Computed values

HSE06 gives Li incorporated on the Ga sublattice (Li_Ga) in ordered SrGa₀.₅Al₃.₅ in P4̄m2 (site fraction 1/4) a mean density of states in a window of roughly ±0.4 eV centred on EF of 0.207 states/eV per atom.
vdW-DF-C09 predicts that the neutral S vacancy (V_S) in Pt₂TiS₂Se₄ in P3̄m1 (36-atom simulation cell) has a mean density of states in a window of roughly ±0.4 eV centred on EF of 0.335 states/eV per atom.
TM predicts that the neutral Pt vacancy (V_Pt) (site 4 of 4) in Pt₉Ti₂Zr in P4/mmm (24-atom simulation cell) (remark: doubtful: the average over energy may be far from the value at the Fermi level itself, and can even change the other way) has a mean density of states in a window of roughly ±0.4 eV centred on EF of 0.561 states/eV per atom.
PBEsol predicts that a neutral Bi-on-Ge antisite in Y4GeBi2Te in P2/m (32-atom cell) has a mean density of states in a window of roughly ±0.4 eV centred on EF of 0.227 states/eV per atom.